First-principles data

CsGeBrI2 [P1], neutral Br interstitial, 30-atom cell
functional: DFT-PBEsol
calculated widest DOS gap near the Fermi level EF: 0.750 eV
calculated HOMO-LUMO gap: 0.000 eV